DFT results

tetragonal Ra2TeF2 (I4/mmm) was studied in DFT (PBEsol) (remark: doubtful), where its CBM effective mass equals 0.22 m₀.
Within DFT (PBEsol), In2GaAl3N6 (Pm) is found to have a modulus of rigidity (Hill average) of 88.36 GPa, a Young's modulus (Voigt–Reuss–Hill average) of 226.7 GPa, a Poisson's ratio (Voigt–Reuss–Hill average) of 0.283 and a Vickers hardness HV from an empirical formula of 13.34 GPa.
the rhombohedral Ga2Fe3(11-20) surface (R-3m) (8.1 Å thick film) was studied in DFT (r2SCAN), where its net magnetic moment μ equals 1.5 Bohr magnetons per atom.
A neutral P vacancy defect in orthorhombic ordered Na2AgP0.5Sb0.5 (Amm2) (supercell of 32 atoms) was studied in hybrid DFT (HSE06), where its theoretical largest energy gap near the Fermi level equals 0.694 eV and its theoretical electronic gap between occupied and empty levels equals 0.000 eV.
Within DFT (PBEsol), the (10-10) surface of CoAg2Cu3 (P-3m1) (9.2 Å film) is found to have a work function Φ of 4.5 eV.
Within hybrid DFT (HSE06), substitutional P on the S site (site 3 of 3) in rhombohedral cadmium sulfide (R3m) (site fraction 1/12) (remark: doubtful: a hybrid seldom loses a moment, so this one has probably kept a false state from its start) is found to have a theoretical largest energy gap near the Fermi level of 1.725 eV, a theoretical electronic gap between occupied and empty levels of 0.000 eV, a net spin magnetisation per cell of 0.000 μ_B and a maximum local spin moment of 0.000 μ_B. Measurements on undoped CdS (phase not stated) find a band gap of 2.4 eV (bulk macrocrystals).
Within hybrid DFT (HSE06), the delafossite copper aluminum oxide(11-20) surface (R-3m) (5.7 Å thick film) is found to have a theoretical bandgap of 3.0 eV.
orthorhombic In12Ni3Co (Amm2) was studied in DFT (r2SCAN), where its crystallographic density Dx equals 7.980 g/cc, its average nearest-neighbor distance equals 2.609 Å, its unit-cell edge length a equals 7.202 Å, its unit-cell parameter b equals 9.619 Å, its lattice parameter c equals 9.689 Å and its Co–neighbour distance averaged over the 9 closest atoms equals 2.688 Å.
Within DFT (PBEsol), the (11-20) surface of Sc4InC2S (P-6m2) (6.7 Å film) is found to have a work function Φ of 3.1 eV.
Within EAM (force field), the orthorhombic Ni5Pt6Mo(0 0 1) surface (Immm) (5.7 Å thick film) is found to have a surface energy per unit area of 2.3 J m-2.
tetragonal ScGdGe (I4/mmm) was studied in PET-OMat-S (machine-learned potential), where its atomic volume equals 24 Å³/atom.
the orthorhombic AuPt(1 0 0) surface (Cmmm) (9.7 Å thick film) was studied in DFT-LDA, where its surface energy per unit area equals 2.5 J m-2.
Within hybrid DFT (HSE06), substitutional Zr on the Ta site (site 3 of 4) in trigonal AlWTa2C2 (P3m1) (site fraction 1/16) (remark: doubtful: it includes the strain energy of another functional's geometry) is found to have a substitutional energy of -0.8 eV.
Br substituting for S (site 1 of 2) in La4PtSeS2 (P2/m) (1 in 8) was studied in DFT (PBEsol), where its electronic density of states near the Fermi level (within about 0.4 eV) equals 0.639 states/eV per atom.
Within LDA (VWN), monoclinic Mo3W4 (C2/m) is found to have an electronic density of states near the Fermi level (within about 0.2 eV) of 0.542 states/eV per atom.
Within rev-vdW-DF2, cubic PtLa (Fm-3m) is found to have an electronic density of states near the Fermi level (within about 0.2 eV) of 0.506 states/eV per atom and a mean magnitude of the group velocity on the Fermi surface of 7.373 10⁵ m/s.
monoclinic ordered ScTe0.125Se0.875 (C2/m) was studied in DFT (PBEsol), where its electronic density of states near the Fermi level (within about 0.4 eV) equals 0.536 states/eV per atom and its mixing energy relative to ScTe and ScSe in the P63/mmc structure equals 24.53 meV per atom.
tetragonal In2ZnGeN4 (I-42m) was studied in DFT (r2SCAN), where its unit-cell edge length a equals 4.774 Å, its lattice parameter c equals 9.396 Å, its crystallographic density Dx equals 6.571 g/cc, its average nearest-neighbor distance equals 1.970 Å and its separation of the closest pair of atoms equals 1.878 Å.
Pb substituting for Si in PtGaSi (F-43m) (1 in 8) was studied in r²SCAN+SOC, where its electronic density of states near the Fermi level (within about 0.4 eV) equals 0.298 states/eV per atom.
Within DFT (r2SCAN), the monoclinic Y6Mg2C(0 0 1) surface (C2/m) (22.7 Å thick film) (remark: doubtful: it includes the strain energy of another functional's geometry) is found to have a surface energy per unit area of 1.1 J m-2.
Within GFN1-xTB (tight binding), a neutral B interstitial in AlB7P6As2 (P3m1) (48-atom cell) is found to have an electronic density of states near the Fermi level (within about 0.4 eV) of 0.115 states/eV per atom.
Within DFT (PBEsol), the (010) surface of Sc6IrCo5 (Cmmm) (6.6 Å film) is found to have a work function Φ of 4.0 eV.
monoclinic AuFeSb4 (P21/c) was studied in PBEsol+DMFT, where its largest local d moment surviving at long times in the paramagnet equals 0.348 μ_B and its largest instantaneous d-shell moment m_inst equals 1.707 μ_B.
Within DFT (r2SCAN), monoclinic GaAl3As2PBi (Cm) is found to have an atomic volume of 24 Å³/atom.